DFT results

Calculations on WSeTe (Amm2) with DFT-PBE (remark: doubtful: it includes the strain energy of another functional's geometry) yield a ΔE vs. Pnnm order of 18.31 meV per atom.